YScSi2O7 in C2 (+3.6% biaxial strain in the (001) plane, other dimensions held) was studied in DFT-PBEsol, where its lowest q = 0 optical phonon frequency ν$_{opt}$ (minus sign if imaginary) equals 114.1 1/cm, its average electronic part of the relative permittivity equals 3.472 and its static refractive index n(0) averaged over directions equals 1.863. Ge11 Sn3 in Cm, No. 8 was studied in DFT-r2SCAN, where its E$_{form}$ equals 0.04 eV/atom. S2 Se2 Te1 Zn5 in R3m, No. 160 was studied in DFT-PBEsol, where its average volume per atom equals 22.2 Å3/atom. Cl8 Hf3 Na2 in R3m, No. 160 ((11-20)-plane biaxial strain: +1.5%) was studied in DFT-r2SCAN (remark: doubtful), where its hole eff. mass (directional harmonic avg.) equals 2.010 m_0. Mg2 O4 Sn1 in Pbam, No. 55 was studied in HSE06@PBE, where its computed E$_g$^dir equals 4.374 eV. Within PET-OMAD-S (machine-learned potential), Cd2AsCl in R3m is found to have a bulk modulus B of 29 GPa. Cd1 O2 Zn1 in R3m, No. 160 was studied in SevenNet-l3i5 (machine-learned potential), where its E$_{form}$ equals -1.17 eV/atom. Hf1 O6 Pb2 Sn1 in R3m, No. 160 was studied in DFT-PBE (remark: doubtful), where its hole eff. mass (directional harmonic avg.) equals 0.979 m_0. Within DFT-PBE, Li3 P1 S4 in I-42m, No. 121 ((110)-plane biaxial strain: +1.5%) is found to have a relative change in the (110) interplanar spacing of -1.343 %. C1 Hf2 Si1 in Pmmn, No. 59 was studied in DFT-r2SCAN, where its E$_{form}$ equals -0.75 eV/atom. A sheet of YH was studied in DFT-PBEsol, where its thickness t measured between outermost atomic centres equals 5.036 angstrom, its length of lattice vector a equals 3.466 angstrom and its average nearest-neighbor distance at the 3-coordinate H site equals 2.267 angstrom. Co1 Ni1 Pt2 in P2/m, No. 10 was studied in SevenNet-l3i5 (machine-learned potential) (remark: without LO-TO splitting), where its maximum zone-center phonon frequency (no LO-TO splitting) equals 269 1/cm. Within GW (G₀W₀@PBEsol), rock-salt MgSe in Fm-3m is found to have a computed E$_g$ of 2.98 eV. Experiment gives MgSe (zincblende, F-43m) a band gap of 4.0 eV. CaTiO2F2 in R3m was studied in SevenNet-0 (machine-learned potential), where its bulk modulus B equals 126 GPa. 3C-SiC in F-43m (+2.25% biaxial strain in the (110) plane) was studied in GW (G₀W₀@PBE), where its computed E$_g$^dir equals 5.198 eV. Experimentally, unstrained SiC (cubic, F-43m) has a smallest direct gap of 6.0 eV (300 K). Within PET-MAD-S 1.6 (machine-learned potential), Al1 In2 N1 Sb2 in C2/m, No. 12 is found to have an E$_{form}$ of 0.11 eV/atom. Within AM05, Cu1 Li1 O6 Pt2 in R32, No. 155 (remark: doubtful) is found to have an E$_{form}$ of -0.67 eV/atom. Within optB88-vdW, S3 Te1 W2 in P3m1, No. 156 (remark: doubtful: it includes the strain energy of another functional's geometry) is found to have an E$_{form}$ of -0.67 eV/atom. Fe1 O6 Sn1 Sr2 in P4/mmm, No. 123 was studied in DFT-PBEsol, where its largest single-site spin moment (m$_{max}$) equals 2.821 μB. Within vdW-DF-C09, Bi1 Li3 in P6$_3$/mmc, No. 194 (uniaxially strained by +0.8% along [11-20]) is found to have a strain energy per atom of 0.292 meV per atom and a uniaxial stress σ (positive in tension) of 0.542 GPa. Within DFT-PBE, Hf1 O8 Zr3 in P-4m2, No. 115 (+3% biaxial strain in (001), no Poisson relaxation) is found to have a CBM effective mass of 0.83 m_0. Ti3NiSi4 in Pm (at 5 GPa) was studied in DFT-PBEsol, where its computed E$_g$ equals 0.00 eV. F12 Fe3 Mg1 Rb4 in C222, No. 21 was studied in PBE+U, where its computed k-mesh bandgap (can be wider than the actual bandgap, values under 0.1 eV given as 0) equals 3.41 eV. Within PBE+D3(BJ), Sb1 Sc1 Se2 Te1 in R3m, No. 160 ((0001)-plane biaxial strain: +1.6%) (remark: doubtful) is found to have a density of electronic states g(E) within roughly 0.2 eV on either side of the Fermi level of 0.089 states/eV per atom. C1 N1 Nb2 in Pmmm, No. 47 (P4/mmm ordered phase) was studied in DFT-PBEsol, where its average volume per atom equals 10.7 Å3/atom. Within DFT-PBEsol, Ba1 Ca1 O6 Ti2 in Fm-3m, No. 225 ((110)-plane biaxial strain: +3%) is found to have a lowest q = 0 optical phonon frequency ν$_{opt}$ (minus sign if imaginary) of -242.6 1/cm. SnCd3Zn2O6 in P3m1 was studied in MACE-MPA-0 (machine-learned potential), where its E$_{form}$ equals -1.23 eV/atom. As1 Bi1 Hg1 Sn1 in R3m, No. 160 was studied in DFT-PBE, where its average volume per atom equals 35.3 Å3/atom. Within PET-OMat-S (machine-learned potential), K4 P2 Sn1 in R-3m, No. 166 (remark: without LO-TO splitting) is found to have a maximum zone-center phonon frequency (no LO-TO splitting) of 266 1/cm. Within DFT-r2SCAN, alpha-YAl$_3$ (-3.6% biaxial strain in (0001), no Poisson relaxation) is found to have a lowest q = 0 optical phonon frequency ν$_{opt}$ (minus sign if imaginary) of 147.1 1/cm. rhombohedral FeF$_3$ ((0001)-plane biaxial strain: +1.5%) was studied in HSE03, where its computed E$_g$ equals 5.16 eV. Sb7GaAs8 in Pm (on the lattice of In7GaAs8) was studied in DFT (LDA), where its density of electronic states g(E) within roughly 0.4 eV on either side of the Fermi level equals 0.377 states/eV per atom.